compound	space group	functional	volume [Å³/atom]
tetragonal Mn6GaGe (manganese gallium germanide)	P4/mmm	revTPSS	12
AuTaO4	C2/c	r2SCAN+rVV10	13
orthorhombic Sr2PtGe (strontium platinum germanide)	Amm2	r2SCAN+rVV10	28
rhombohedral In7Si (indium silicide)	R-3m	GGA-PBEsol	26
Sr2RuO5	C2/m	r²SCAN	13
trigonal AgGaSn2Bi4 intermetallic	P3m1	r2SCAN+rVV10	31
ScTi3O6	C2/c	r2SCAN+U	11
monoclinic ScWAs3 (scandium tungsten arsenide)	Cm	r2SCAN+rVV10	18
monoclinic Cs5AgS2 (cesium silver sulfide)	P2_1/c	r²SCAN	45
rhombohedral LiSn2As2 (lithium tin arsenide)	R-3m	rev-vdW-DF2	24
monoclinic MnGa(AsO4)2	C2/c	HSE	16
tetragonal Sc2W intermetallic	P4/nmm	r²SCAN	22
orthorhombic Nb2Mn intermetallic	Cmmm	r²SCAN	17
Ca2SnS4	Fdd2	r2SCAN+rVV10	23
rhombohedral Y2Ag3Sb3 (yttrium silver antimonide)	R3c	r2SCAN+rVV10	25
trigonal SbSe	P-3m1	r2SCAN+D4	28